{"compound": "C8H7KO2S", "space_group": "P21/c", "system": "S vacancy defect", "method": "HSE06", "remark": "further charges may be stable", "transition level ε(2+/+) measured from the VBM [eV]": 1.11, "transition level ε(2+/+) measured down from the CBM [eV]": 3.20, "transition level ε(+/0) measured from the VBM [eV]": 1.68, "transition level ε(+/0) measured down from the CBM [eV]": 2.63}
{"compound": "CaF2", "space_group": "Fm-3m", "system": "Na on Ca's site next to O on F's site", "method": "r2SCAN", "remark": "the host may rearrange around Na_Ca–O_F(0); the host may rearrange around O_F(+1)", "association energy (positive = bound) for (Na_Ca–O_F) (q = 0) from Na_Ca (q = -1) + O_F (q = +1) [eV]": 0.92}
{"compound": "titanite-type AlCaFO4Si", "system": "Cl atom occupying an O lattice site, at (0.2, 0.43, 0.91), Wyckoff 8f", "method": "r2SCAN with HSE06 band edges", "number of singly occupied orbitals in the +1 charge state": 0.00, "number of singly occupied orbitals in the 0 charge state": 1, "number of singly occupied orbitals in the -1 charge state": 0.00}
{"compound": "cubic InP", "space_group": "F-43m", "system": "pair made of a Sn atom occupying an In lattice site and a S atom occupying a P lattice site", "method": "r2SCAN", "lowest energy found relative to the nearest-neighbour configuration for defects 4.9 Å apart in charge state +2 [eV]": -0.33}
{"compound": "smirnite (Bi2O5Te)", "system": "Pb atom occupying a Bi lattice site, Wyckoff 4c, x = 0.38, y = 0.25, z = 0.48, in the chemical potential limit that most favors the defect", "method": "r2SCAN+rVV10 with HSE06 band edges", "remark": "further charges may be stable", "defect formation energy E^f for a mid-gap Fermi level [eV]": 0.63}
{"compound": "Ca2O8Se3", "space_group": "P-1", "system": "S atom occupying an O lattice site, Wyckoff position 2i (0.25, 0.07, 0.96)", "method": "r2SCAN with HSE06 band edges", "remark": "further charges may be stable", "transition level ε(4+/2+) measured from the VBM [eV]": 1.05, "transition level ε(4+/2+) measured down from the CBM [eV]": 3.87, "transition level ε(2+/0) measured from the VBM [eV]": 1.41, "transition level ε(2+/0) measured down from the CBM [eV]": 3.51}
{"compound": "CoPdSe4", "space_group": "P2/m", "method": "r2SCAN+rVV10", "energy of exfoliation [meV/Å²]": 38.5, "E_exfoliation [meV atom⁻¹]": 147, "exfoliation energy E_exf with the layer frozen at its bulk geometry [meV/Å²]": 49.7, "density of states D(EF) of the free-standing layer [per eV per atom]": 0.39, "work function W of the 2D sheet [eV]": 5.72}
{"compound": "perovskite CdCsF3", "system": "(100)-oriented surface, outermost layer CdF2, subsurface CsF, from the bulk band edges", "method": "HSE06", "electron affinity [eV]": 2.57}
{"compound": "CrO4Sn", "space_group": "P21/c", "system": "(11-1)-oriented surface, outermost layer O, subsurface O and Cr2Sn2O4", "method": "r2SCAN", "WF [eV]": 5.92}
{"compound": "Cu2MgS4Si", "space_group": "Pmn21", "system": "Zn atom occupying a Cu lattice site", "method": "r2SCAN with HSE06 band edges", "number of singly occupied orbitals in the +1 charge state": 0.00, "number of singly occupied orbitals in the 0 charge state": 1, "number of singly occupied orbitals in the -1 charge state": 0.00}
{"compound": "ZrSi2", "space_group": "Cmcm", "system": "(001) surface, ending in ZrSi2 over ZrSi2", "method": "r2SCAN", "WF [eV]": 4.38, "measured": "ZrSi2 (Cmcm): work function = 3.8 eV (298 K)"}
{"compound": "KLaTe2", "space_group": "R-3m", "system": "K-on-La antisite", "method": "DD-RSH-CAM", "remark": "further charges may be stable", "transition level ε(0/2-) measured from the VBM [eV]": 0.66, "transition level ε(0/2-) measured down from the CBM [eV]": 1.89}
{"compound": "PtI2", "space_group": "P21/c", "method": "r2SCAN+rVV10", "energy of exfoliation [meV/Å²]": 23.9, "E_exfoliation [meV atom⁻¹]": 119, "ionization potential of the 2D sheet [eV]": 5.78}
{"compound": "Ag2O7W2", "space_group": "P-1", "system": "Cr atom occupying a W lattice site, Wyckoff position 2i (0.23, 0.25, 0.72)", "method": "r2SCAN with HSE06 band edges", "number of singly occupied orbitals in the 0 charge state": 0.00, "number of singly occupied orbitals in the -1 charge state": 1, "number of singly occupied orbitals in the -2 charge state": 2}
{"compound": "Rh3P2", "space_group": "P-4m2", "system": "(100) surface, ending in RhP over Rh2P and, on the other side, ending in Rh2P over RhP", "method": "r2SCAN", "mean surface energy γ [J/m^2]": 1.71, "mean tensile surface stress averaged over in-plane directions [N/m]": 0.5}
{"compound": "PS4Tl3", "space_group": "Pnma", "system": "(001)-oriented surface, outermost layer S, subsurface 2 Tl, from the bulk band edges", "method": "r2SCAN+rVV10", "E_vac − E_VBM [eV]": 5.08}